First-principles data

r2SCAN+rVV10 gives one CO molecule in amorphous SiCN:H dielectric whose H atomic fraction is 21% (represented by Si₄₆N₃₂C₂₆H₂₈) (lowest-energy site in one cell, centered 2.3 Å from the nearest atom of the pristine glass, shortest contact O–H 2.40 Å) (remark: not checked against measurements; the glass is a bond-switching model; bonds of the glass change; for the intact gas, which may also react with the glass; counted from a lower form of the glass) an insertion energy (from the gas phase, negative when bound) of -0.34 eV and a ΔZPE of dissolution of 0.03 eV. HSE06 predicts that the In adatom defect in free-standing monolayer h-BN (remark: lacks dispersion, which matters here; such sites, shapes and spins missed their lab check) has a minimum In–N distance for defect charge 0 of 3.32 Å, a Bader net charge on indium in charge state 0 of 0.05 e, a minimum In–N distance for defect charge -1 of 3.45 Å and a Bader net charge on indium in charge state -1 of -0.72 e. r2SCAN+rVV10 predicts that polar orthorhombic (Pca21) ZrO₂ with Y on 6.25% of the cation sites and Nb on 6.25% of the cation sites (film orientation (001), biaxial strain -2%, one Zr₂₈Y₂Nb₂O₆₄ SQS, switching path: uniform, via tetragonal) (remark: this method missed its lab check; real films switch at far lower fields) has an intrinsic Ec from the steepest slope of the path (forward) of 9.8 MV/cm and a backward intrinsic coercive field (maximum-slope estimate from the switching path) of 9.9 MV/cm. LAK on r2SCAN geometries gives a Ga atom (bonded to 4 O at 1.81 to 1.86 Å) in amorphous InGaZnO4 (cooled at 270 K/ps) (defect-free, quenched sample 3) (remark: such values missed their lab check; a learned potential made the glass) a ⁷¹Ga C_Q of -8.7 MHz. LAK on r2SCAN geometries gives a Ga atom (bonded to 4 O at 1.83 to 1.90 Å) (the lower in coupling of 2 such) in amorphous phase of In-Ga-Zn-O with 1:3:2 cation stoichiometry (quenched, defect-free, sample ID 1) (remark: such values missed their lab check; a learned potential made the glass) a ⁷¹Ga C_Q of -22.0 MHz. r2SCAN ΔSCF on r2SCAN+rVV10 geometries gives an F atom (in CHF3, which has no bond to the surface; bonded to C; one of 3 alike) of reacted CF3 (turned into CHF3 (with H from the slab, with no bond to the surface)) on Ru(0001) with 1 ML of H in fcc sites (areal coverage of 0.99 per square nanometer) (remark: its lab check passed, but had no case like this; other products may be lower) a F 1s binding energy (referenced to the Fermi level, calibrated to one measured line) of 687.65 eV. optB86b-vdW predicts that a 0°-aligned HfSe₂-on-GaSe heterobilayer in the AbbA CaB registry (stacking listed bottom to top, anions in uppercase, layers strained to a common in-plane lattice constant) (remark: not checked against measurements; sensitive to the choice of valence shells) has an E − E(AbbA BcA) of 13.58 meV per unit cell and an interlayer distance between facing atomic planes of 3.208 Å. LDA predicts that wurtzite GaN with B on 8.33% of the cation sites ((0001) film at -1% biaxial strain, one quasi-random Ga44B4N48 cell, single domain) (remark: not checked against measurements) has an e33 piezoelectric coefficient of 0.55 C/m², an e31 piezoelectric coefficient of -0.53 C/m², an e15 piezoelectric coefficient of -0.35 C/m² and an effective piezoelectric stress coefficient e31,f of a clamped film of -0.67 C/m². r2SCAN gives the coincidence interface of W(001) with TiN(001) (matched at 8:9 surface cells, rotated by 45°, TiN strained by -0.2% and -0.2%) (remark: not checked against measurements; an idealized interface; a lower structure may exist) a cleavage work within the tungsten, leaving the interfacial tungsten layer attached of 5.62 J m⁻². PBEsol on r2SCAN geometries predicts that cobalt diffusing by the vacancy mechanism in zirconium [P6₃/mmc] (Zr-site substitutional–vacancy pair, vacancy also on the Zr site) (remark: not checked against measurements; a lower path may be missing) has a migration energy for three-dimensional diffusion of 0.78 eV and an E_saddle,max (solute hops) − E_min (solute–vacancy pair) of 0.78 eV. r2SCAN+rVV10 predicts that one NH3 molecule in amorphous SiOCN with 11% H (modelled as Si40O40N18C10H14) (at one cell's lowest site, centred 2.18 Å from the nearest atom of the undisturbed glass, closest contact N to H 2.12 Å, at rest) (remark: the glass is a bond-switching model) has a guest harm. vib. freq. (highest, glass fixed) of 3520 cm^-1, a harmonic vibrational frequency of the guest's 2nd highest mode with the glass atoms frozen of 3520 cm^-1, a guest harm. vib. freq. (3rd highest, glass fixed) of 3410 cm^-1, a harmonic vibrational frequency of the guest's 4th highest mode with the glass atoms frozen of 1650 cm^-1, a harmonic vibrational frequency of the guest's 5th highest mode with the glass atoms frozen of 1640 cm^-1 and a harmonic vibrational frequency of the guest's 6th highest mode with the glass atoms frozen of 1140 cm^-1. rev-vdW-DF2//r2SCAN+rVV10 predicts that the reaction SiH4(g) → SiH3* + H* (dissociative adsorption) at the two atoms of one dimer (bare Ge and bare Ge) on Cl-terminated Ge(001)-(2×1) except at the reaction site (A = 2.56 nm² per surface cell) (remark: not checked against measurements; the adsorbed state is at another site) has a binding energy before reaction (negative if bound) of -0.62 eV. scalar-relativistic r2SCAN gives a two-atom system of uncharged Ca and Au in free space (lowest-energy state found, μ > 0 for Au(δ+) polarity) a net electric dipole at a pair distance of 1.3 Å of -5.56 D, a net electric dipole at a pair distance of 1.4 Å of -5.88 D, a net electric dipole at a pair distance of 1.5 Å of -6.07 D, a net electric dipole at a pair distance of 1.6 Å of 0.27 D, a net electric dipole at a pair distance of 1.8 Å of -0.12 D and a net electric dipole at a pair distance of 2 Å of -0.56 D. PBEsol ΔSCF on r2SCAN+rVV10 geometries predicts that an N atom (bonded to 2 C and Hf, and to Ti of the surface; one of 2 alike) of intact adsorbed HfCp(NMe2)3 on clean (001) face of TiSi₂ in the C54 structure (areal coverage of 0.64 per square nanometer) (remark: its lab check passed, but had no case like this; the thin slab distorts; the surface is metastable, as it has a lower form; partly dissociated, with a bond stretched by over 18%) has a N 1s binding energy (referenced to the Fermi level, calibrated to one measured line) of 398.62 eV. optB88-vdW//rev-vdW-DF2 gives the reaction C2H2* + O* → CHC* + OH* on Ir(211) (remark: not checked against measurements) a reaction energy with each species adsorbed separately of -0.02 eV. r2SCAN gives wurtzite AlN with Li on 8.33% of the cation sites and P on 8.33% of the cation sites (stress-free, one quasi-random Al40Li4P4N48 cell) (remark: the same calculation in r2SCAN+rVV10 missed its lab check) an in-plane optical dielectric constant (perpendicular to c) of 4.29 and an ε∞ (E ∥ c) of 4.52.